First-principles data

- KZnSb (P63/mmc): r2SCAN density 4.02 g/cm³, energy above competing phases -107 meV/atom, cohesive energy 2.15 eV/atom
- CrTi$_{2}$O$_{5}$ (P-1): r²SCAN+U energy given off in reacting with ice 0.65 eV per molecule
- Sc2PdGe (P21/m): r2SCAN density 5.81 g/cm³, energy above competing phases 13 meV/atom, states at Fermi level 0.17 per eV per atom
- Mn2In2O7 (Fd-3m): r²SCAN+U theoretical least direct gap 2.15 eV
- Ge$_{2}$Sb$_{2}$S$_{5}$ (P-3m1): G0W0 from r²SCAN narrowing of the bands at the Fermi level by G0W0 from r2SCAN -11 %, occupied bandwidth by G0W0 from r2SCAN 10.92 eV, quasiparticle weight Z at the Fermi level by G0W0 from r2SCAN 0.721
- Ba$_{3}$IrN$_{3}$ (10-11) (P6$_{3}$/m): r²SCAN+rVV10 work function 2.12 eV
- Ca$_{5}$Ga$_{6}$O$_{14}$ (Cmc2$_{1}$): a fit to the RPA's screening (on r²SCAN's bands) inverse range of the screening 1.36 Å⁻¹
- YMgGa$_{3}$ (I-4m2): r2SCAN density 5.44 g/cm³, energy above competing phases 67 meV/atom, cohesive energy 3.34 eV/atom, states at Fermi level 0.48 per eV per atom
- KScO$_{2}$ (R-3m): r2SCAN volume 13.7 Å³ per atom
- Ti$_{2}$GeN (P6$_{3}$/mmc), gap: HSE06, wavelength: 248, period: 100, width: 30, height: 150: PBEsol, with independent particles film's refractive index n at 248 nm 2.51, film's extinction coefficient k at 248 nm 2.39
- Ta$_{5}$GaSn$_{2}$ (321) (I4/mcm): r2SCAN work function 4.45 eV
- μ-Nb6Fe7 (R-3m): r2SCAN magnetic moment 0.00 μB per atom
- BaPd$_{2}$InSn (103) (P4/nmm): r2SCAN work function 3.40 eV
- K2NiF4-type CaNdAlO$_{4}$ (100) (I4mm): r²SCAN+U surface energy 1.49 J/m²
- Zn2TeS (R3m): r²SCAN+rVV10 volume 23.6 Å³ per atom
- Zr4AlGe (I422), (332) surface: r2SCAN surface energy 1.95 J/m²